First-principles data

With PET-MAD-S 1.6 (machine-learned potential), we obtain for the Hf-Zr-Pt-Rh compound Hf$_2$Zr$_4$Pt$_3$Rh$_3$ (space group Pmmn) (SL with (m, n) = (2, 2)) a bulk modulus of 164 GPa.
With PBEsol, we obtain for the Gd-Sc-Cu compound GdScCu$_4$ (space group Pmma) (SL with (m, n) = (1, 1)) a bulk modulus of 99 GPa.
Calculations on Co2CuAl3 (space group Cmmm) with PBEsol yield a density of 6.161 g/cm³, a mean distance to the nearest neighbour of 2.456 Å, a lattice constant a of 4.078 Å, a lattice constant b of 12.28 Å, a lattice constant c of 2.825 Å and a mean distance from Co to its 8 nearest neighbours of 2.468 Å.
Calculations on a two-dimensional (2D) nanosheet of cadmium bromide (two stacked monolayers, same orientation, bromine above deeper-lying bromine) with r²SCAN+D3(BJ) yield an electron affinity of 3.86 eV.